Simulation summary

Compound; Case; Theory; Remark; Result
aqueous-phase complexation reaction Sn(OH)4(H2O)2 + C2H2O4 ⇌ Sn(C2O4)(OH)2(H2O)2 + 2 H2O; ligand, in any protonation state: oxalate; r²SCAN-D4/SMD//B3LYP-D4 with no outer waters; not checked against measurements, and ωB97M-V/SMD's mean absolute error on binding constants is 8.1 log units; logarithm of the equilibrium constant (log_10 K) at 25 °C 10.4
VO(OH)3 + C2H2O4 = VO(C2O4)(OH)(H2O)2 (aqueous); ligand, in any protonation state: oxalate; ωB97M-V/C-PCM//B3LYP-D4 with no outer waters; not checked against measurements, and ωB97M-V/SMD's mean absolute error on binding constants is 8.1 log units; logarithm of the equilibrium constant (log_10 K) at 25 °C -1.3
reaction of [BF(OH)3]⁻ with HF in water to give [BF2(OH)2]⁻ and H2O; -; LC-ωPBE-D3(BJ)/SMD//B3LYP-D4 with no outer waters; not checked against measurements, and ωB97M-V/SMD's mean absolute error on binding constants is 8.1 log units; logarithm of the equilibrium constant (log_10 K) at 25 °C 9.1
aqueous equilibrium [VOF(OH)2] + HF + H2O ⇌ [VOF2(OH)(H2O)2]; -; ωB97M-V/C-PCM//B3LYP-D4 with no outer waters; not checked against measurements, and ωB97M-V/SMD's mean absolute error on binding constants is 8.1 log units; logarithm of the equilibrium constant (log_10 K) at 25 °C 2.8
aqueous-phase ligand substitution step [SnCl(OH)5]²⁻ + H⁺ + Cl⁻ ⇄ [SnCl2(OH)4]²⁻ + H2O; -; r²SCAN-D4/SMD//B3LYP-D4 with 12 explicit outer waters; not checked against measurements, and ωB97M-V/SMD's mean absolute error on binding constants is 1.8 log units; logarithm of the equilibrium constant (log_10 K) at 25 °C 1.3
aqueous-phase complexation reaction TeF(OH)3(H2O) + HF ⇌ TeF2(OH)2 + 2 H2O; -; r²SCAN-D4/SMD//B3LYP-D4 with no outer waters; not checked against measurements, and ωB97M-V/SMD's mean absolute error on binding constants is 8.1 log units; logarithm of the equilibrium constant (log_10 K) at 25 °C 8.1
conversion of [Hf(O2)(OH)4(H2O)]²⁻ and H2O2 to [Hf(HO2)(O2)(OH)3(H2O)]²⁻ and H2O in the aqueous phase; ligand, in any protonation state: peroxide; ωB97M-V/C-PCM//B3LYP-D4 with no outer waters; not checked against measurements, and ωB97M-V/SMD's mean absolute error on binding constants is 8.1 log units; logarithm of the equilibrium constant (log_10 K) at 25 °C 4.3
aqueous-phase complexation reaction NbO(OH)3(H2O)2 + C4H6O6 ⇌ Nb(C4H4O6)(OH)3(H2O) + 2 H2O; ligand, in any protonation state: L-tartrate; ωB97M-V/C-PCM//B3LYP-D4 with no outer waters; not checked against measurements, and ωB97M-V/SMD's mean absolute error on binding constants is 8.1 log units; logarithm of the equilibrium constant (log_10 K) at 25 °C 6.6
aqueous equilibrium [MoOF5]⁻ + HF ⇌ [MoF6(OH)]⁻; -; LC-ωPBE-D3(BJ)/SMD//B3LYP-D4 with no outer waters; not checked against measurements, and ωB97M-V/SMD's mean absolute error on binding constants is 8.1 log units; logarithm of the equilibrium constant (log_10 K) at 25 °C -21.2
aqueous equilibrium [HfCl(OH)(H2O)6]²⁺ + Cl⁻ + H⁺ ⇌ [HfCl2(H2O)5]²⁺ + 2 H2O; -; r²SCAN-D4/SMD//B3LYP-D4 with 12 explicit outer waters; not checked against measurements, and ωB97M-V/SMD's mean absolute error on binding constants is 1.8 log units; logarithm of the equilibrium constant (log_10 K) at 25 °C -1.7
aqueous-phase ligand substitution step [HfCl3(OH)3]²⁻ + H⁺ + Cl⁻ ⇄ [HfCl4(OH)2]²⁻ + H2O; -; ωB97M-V/SMD//B3LYP-D4 with 12 explicit outer waters; not checked against measurements, and ωB97M-V/SMD's mean absolute error on binding constants is 1.8 log units; "logarithm of the equilibrium constant (log_10 K) at 25 °C 1.3; standard-state reaction Gibbs free energy (25 °C) -7.3 kJ/mol"
aqueous equilibrium [WO3(OH)]⁻ + Cl⁻ + H2O + H⁺ ⇌ [WO2Cl(OH)2(H2O)]⁻; -; r²SCAN-D4/SMD//B3LYP-D4 with no outer waters and a literature proton hydration energy; not checked against measurements, and ωB97M-V/SMD's mean absolute error on binding constants is 8.1 log units; logarithm of the equilibrium constant (log_10 K) at 25 °C 7.0
complexation of aqueous [MoO2(OH)2(H2O)] by C6H6O3 to form [MoO2(C6H5O3)(OH)(H2O)] with loss of H2O; ligand, in any protonation state: maltolate; PBE0-D3(BJ)/SMD//B3LYP-D4 with no outer waters; not checked against measurements, and ωB97M-V/SMD's mean absolute error on binding constants is 8.1 log units; logarithm of the equilibrium constant (log_10 K) at 25 °C 5.6
conversion of [SiO(H2SiO4)(OH)2]²⁻ and H4SiO4 to [SiO(H2SiO4)(H3SiO4)(OH)]²⁻ and H2O in the aqueous phase; ligand, in any protonation state: silicate; r²SCAN-D4/SMD//B3LYP-D4 with 12 explicit outer waters; not checked against measurements, and ωB97M-V/SMD's mean absolute error on binding constants is 1.8 log units; logarithm of the equilibrium constant (log_10 K) at 25 °C 4.4
aqueous equilibrium [WO2(O2)(OH)]⁻ + H2O2 ⇌ [WO(O2)2(OH)(H2O)]⁻; ligand, in any protonation state: peroxide; DLPNO-CCSD(T)/CBS//B3LYP-D4 plus ωB97M-V/SMD solvation with no outer waters; not checked against measurements, and ωB97M-V/SMD's mean absolute error on binding constants is 8.1 log units; logarithm of the equilibrium constant (log_10 K) at 25 °C 5.2
the aqueous equilibrium [Sb(HO2)2(OH)4]⁻ + H2O2 ⇌ [Sb(HO2)3(OH)3]⁻ + H2O; ligand, in any protonation state: peroxide; DLPNO-CCSD(T)/CBS//B3LYP-D4 plus ωB97M-V/SMD solvation with no outer waters; not checked against measurements, and ωB97M-V/SMD's mean absolute error on binding constants is 8.1 log units; logarithm of the equilibrium constant (log_10 K) at 25 °C -1.8
aqueous equilibrium [NbO(OH)4(H2O)]⁻ + C6H6O2 ⇌ [NbO(C6H4O2)(OH)2(H2O)]⁻ + 2 H2O; ligand, in any protonation state: catecholate; ωB97M-V/SMD//B3LYP-D4 with 12 explicit outer waters plus a DLPNO-CCSD(T) correction found without them; not checked against measurements, and ωB97M-V/SMD's mean absolute error on binding constants is 1.8 log units; logarithm of the equilibrium constant (log_10 K) at 25 °C 9.6
complexation of aqueous [MoO2(OH)2(H2O)] by C2H2O4 to form [MoO2(C2O4)(H2O)2] with loss of H2O; ligand, in any protonation state: oxalate; ωB97M-V/C-PCM//B3LYP-D4 with no outer waters; not checked against measurements, and ωB97M-V/SMD's mean absolute error on binding constants is 8.1 log units; logarithm of the equilibrium constant (log_10 K) at 25 °C 0.1
Sb(OH)3 + NH3 = Sb(NH3)(OH)3 (aqueous); -; ωB97M-V/SMD//B3LYP-D4 with 12 explicit outer waters; not checked against measurements, and ωB97M-V/SMD's mean absolute error on binding constants is 1.8 log units; "logarithm of the equilibrium constant (log_10 K) at 25 °C 0.6; standard-state reaction Gibbs free energy (25 °C) -3.5 kJ/mol"
reaction [NbOCl(OH)3(H2O)]⁻ + Cl⁻ + H⁺ ⇌ [NbOCl2(OH)2(H2O)]⁻ + H2O in aqueous solution; -; PBE0-D3(BJ)/SMD//B3LYP-D4 with 12 explicit outer waters; not checked against measurements, and ωB97M-V/SMD's mean absolute error on binding constants is 1.8 log units; logarithm of the equilibrium constant (log_10 K) at 25 °C -3.0
aqueous equilibrium [TaO(OH)4(H2O)]⁻ + C4H6O6 ⇌ [Ta(C4H3O6)(OH)3]⁻ + 3 H2O; ligand, in any protonation state: L-tartrate; ωB97M-V/SMD//B3LYP-D4 with 12 explicit outer waters; not checked against measurements, and ωB97M-V/SMD's mean absolute error on binding constants is 1.8 log units; "logarithm of the equilibrium constant (log_10 K) at 25 °C 14.0; standard-state reaction Gibbs free energy (25 °C) -79.7 kJ/mol"
complexation reaction [MoO4]²⁻ + C2H2O4 = [MoO3(C2O4)(H2O)]²⁻ in water; ligand, in any protonation state: oxalate; r²SCAN-D4/SMD//B3LYP-D4 with 12 explicit outer waters; not checked against measurements, and ωB97M-V/SMD's mean absolute error on binding constants is 1.8 log units; logarithm of the equilibrium constant (log_10 K) at 25 °C 7.2
reaction [HfCl2(OH)2(H2O)2] + Cl⁻ + H⁺ ⇌ [HfCl3(OH)(H2O)2] + H2O in aqueous solution; -; PBE0-D3(BJ)/SMD//B3LYP-D4 with 12 explicit outer waters; not checked against measurements, and ωB97M-V/SMD's mean absolute error on binding constants is 1.8 log units; logarithm of the equilibrium constant (log_10 K) at 25 °C -0.9
the aqueous equilibrium [Ge(HO2)(OH)4]⁻ + H2O2 ⇌ [Ge(HO2)2(OH)3]⁻ + H2O; ligand, in any protonation state: peroxide; ωB97M-V/SMD//B3LYP-D4 with 12 explicit outer waters plus a DLPNO-CCSD(T) correction found without them; not checked against measurements, and ωB97M-V/SMD's mean absolute error on binding constants is 1.8 log units; logarithm of the equilibrium constant (log_10 K) at 25 °C 1.5